Simulation summary

ordered Mg$_{0.8}$Cd$_{0.2}$Te in P3m1, No. 156, interstitial phosphorus by r2SCAN+rVV10 -> E$_b$ of one added P atom -2.44 eV, effective volume of one added phosphorus atom 16.9 Å^3, change in total magnetic moment of the cell on adding one P atom 1 μ_B
NbGeSb in P4/nmm, No. 129, interstitial phosphorus by DFT (r2SCAN) -> E$_b$ of one added P atom -4.07 eV, effective volume of one added phosphorus atom 31.6 Å^3, change in total magnetic moment of the cell on adding one P atom 0.00 μ_B